DFT results

Within r2SCAN meta-GGA, K3Sc3TeSe5 (Cm) is found to have a mean distance from Se to its 3 nearest neighbours of 2.749 Å and a mean distance from Te to its 3 nearest neighbours of 2.934 Å.

MoWSeS3 (Cm) was studied in r2SCAN+D3(BJ), where its mean distance from Se to its 3 nearest neighbours equals 2.522 Å and its mean distance from S to its 3 nearest neighbours equals 2.404 Å.

Rb2YScSe3S (Pm) was studied in HSE06 hybrid DFT, where its mean distance from Se to its 3 nearest neighbours equals 2.811 Å and its mean distance from S to its 3 nearest neighbours equals 2.722 Å.

HfZr2Se5S (Cm) was studied in r2SCAN+D3(BJ), where its mean distance from Se to its 3 nearest neighbours equals 2.682 Å and its mean distance from S to its 3 nearest neighbours equals 2.554 Å.

ZnAl2Se2S2 (P2) was studied in r2SCAN meta-GGA, where its mean distance from Se to its 3 nearest neighbours equals 2.417 Å and its mean distance from S to its 3 nearest neighbours equals 2.302 Å.

Within HSE06 hybrid DFT, Li2PbGeSeS3 (Cm) is found to have a mean distance from Se to its 3 nearest neighbours of 2.502 Å and a mean distance from S to its 3 nearest neighbours of 2.378 Å.

HgIn2Te3Se (Cm) was studied in HSE06 hybrid DFT, where its mean distance from Se to its 3 nearest neighbours equals 2.662 Å and its mean distance from Te to its 3 nearest neighbours equals 2.818 Å.

ordered Sn2Se1.5S1.5 (P2/m) was studied in r2SCAN+D3(BJ), where its mean distance from Se to its 3 nearest neighbours equals 2.770 Å and its mean distance from S to its 3 nearest neighbours equals 2.692 Å.

In3GaTeSe3 (Pm) was studied in r2SCAN meta-GGA, where its mean distance from Se to its 3 nearest neighbours equals 2.626 Å.

Within r2SCAN+rVV10, ordered WTe1.5Se0.5 (Cm) is found to have a mean distance from Se to its 3 nearest neighbours of 2.547 Å and a mean distance from Te to its 3 nearest neighbours of 2.719 Å.

Within r2SCAN meta-GGA, RbScTeSe (P1) is found to have a mean distance from Se to its 3 nearest neighbours of 2.760 Å.

Within r2SCAN+D3(BJ), Sn4S6TeSe (Cm) is found to have a mean distance from Se to its 3 nearest neighbours of 2.695 Å and a mean distance from Te to its 3 nearest neighbours of 2.867 Å.

Within r2SCAN meta-GGA, BeAl2Te3Se (P1) is found to have a mean distance from Se to its 3 nearest neighbours of 2.381 Å.

TaSn3S5Se3 (Pm) was studied in r2SCAN+rVV10, where its mean distance from Se to its 3 nearest neighbours equals 2.680 Å.